Simulation summary

Within MACE-MPA-0 (machine-learned potential), tetragonal Rh₄SrP₃ (#123) is found to have an elastic constant C44 of 17.62 GPa, a Poisson's ratio (Hill average) of 0.312, a longitudinal speed of sound in a polycrystal of 4.403 km/s, a transverse speed of sound in a polycrystal of 2.303 km/s and an elastic Debye temperature of 298.4 K.